PBEsol against the same structure run on CoP2 [Pnnm], compare: structure finished: energy in PBEsol above the lower structure in its try's report = 38 meV per atom